Computed values

Al1 I1 O1 in Pca21 was studied in r2SCAN+rVV10, where its net spin moment equals 0.00 μ_B/atom.

thortveitite-type Sc2Ge2O7 in C2/m was studied in DFT-r2SCAN, where its net spin moment equals 0.00 μ_B/atom.

CaEr2Hg6 in R-3m was studied in DFT-r2SCAN (remark: 4f moments left out), where its net spin moment equals 0.00 μ_B/atom.

LiAuAl2 in Fm-3m was studied in DFT-r2SCAN, where its net spin moment equals 0.00 μ_B/atom.

SrMgF4 in Cmc21 was studied in DFT-PBEsol, where its net spin moment equals 0.00 μ_B/atom.

Within DFT-r2SCAN, Al1 La1 O3 in I4/mcm is found to have a net spin moment of 0.00 μ_B/atom.

Within DFT-r2SCAN, Ga3 Ir1 in P42/mnm is found to have a net spin moment of 0.00 μ_B/atom.

F2 Mo1 O3 Sn1 in P1 was studied in DFT-r2SCAN, where its net spin moment equals 0.00 μ_B/atom.

La4O2N2Se in R3m was studied in DFT-r2SCAN, where its net spin moment equals 0.00 μ_B/atom.

C2 La1 Ru1 in Cmcm was studied in DFT-r2SCAN, where its net spin moment equals 0.00 μ_B/atom.

Li1 O5 Si1 Ta1 in Cc was studied in PBE0, where its net spin moment equals 0.00 μ_B/atom.

Within DFT-r2SCAN, Cd1 Mg1 Sr1 in P-62m (remark: the magnetic order is undecided) is found to have a net spin moment of 0.05 μ_B/atom.